Simulation summary

## zinc-blende ZnS (F-43m), -3.6% biaxial strain in the (001) plane
PBE results
strain energy per atom: 16.41 meV per atom
mean biaxial stress (tension positive): -3.556 GPa

## defect chalcopyrite zinc indium telluride, (001) plane strained biaxially by +0.5%
PET-OMAD-S (machine-learned potential) results
strain energy per atom: 0.223 meV per atom
mean biaxial stress (tension positive): 0.203 GPa

## C1 Hf1 N1 Ti1 (#160), under +0.75% shear between [1-100] and [0001]
PET-OMAD-S (machine-learned potential) results
strain energy per atom: 0.380 meV per atom
shearing stress: 1.478 GPa

## Al3 Ni1 Ru2 (#65), (001) plane strained biaxially by +0.75%
PBEsol results
strain energy per atom: 1.619 meV per atom
mean biaxial stress (tension positive): 2.838 GPa

## Pr2CuO4 (praseodymium cuprate) (#139), -3% uniaxial deformation along [100], cell otherwise fixed
CHGNet 0.3.0 (machine-learned potential) results
strain energy per atom: 8.642 meV per atom
uniaxial stress σ (positive in tension): -6.750 GPa

## Cu1 Ge1 In2 O6 (#187), (11-20)-plane biaxial strain: +3%, cell clamped out of plane
CHGNet 0.3.0 (machine-learned potential) results
strain energy per atom: 16.12 meV per atom
mean biaxial stress (tension positive): 6.476 GPa

## ordered W0.25Mo0.75 (#166), +1.2% uniaxial strain parallel to [1-100]
EAM (force field) results
strain energy per atom: 2.320 meV per atom
uniaxial stress σ (positive in tension): 3.906 GPa

## Sn2PtS4Se2, sheet, +0.8% biaxial strain in its plane
PBE results
strain energy per atom: 1.362 meV per atom
average in-plane stress (tensile positive): 0.674 N/m

## ordered Si0.5Ge2.5N4 (#6), (001)-plane biaxial strain: +1.5%, cell clamped out of plane
r²SCAN results
strain energy per atom: 7.524 meV per atom
mean biaxial stress (tension positive): 6.913 GPa

## Ag1 Au1 Te1 (#63), -4.5% uniaxial strain parallel to [001]
PBE results
strain energy per atom: 3.997 meV per atom
uniaxial stress σ (positive in tension): -1.161 GPa

## ZnSnO3 (R3m), -1.2% biaxial strain in the (0001) plane
PET-MAD-S 1.6+D3(BJ) (machine-learned potential) results
strain energy per atom: 2.621 meV per atom
mean biaxial stress (tension positive): -2.790 GPa

## GaAl3O6 (R3), +1.5% shear strain between [11-20] and [1-100]
MACE-MPA-0 (machine-learned potential) results
strain energy per atom: 0.840 meV per atom
shearing stress: 1.987 GPa